With DFT (PBEsol), we obtain for rhombohedral Co3LaB4O12 in No. 155 (remark: doubtful) a hole conductivity effective mass (directional harmonic mean) of 2.168 m0.

With PBE+D3(BJ), we obtain for orthorhombic ordered W0.75Mo0.25S2 in No. 44 (+0.75% [100]/[010] shear strain) (remark: doubtful) an electron effective mass of 0.55 m0.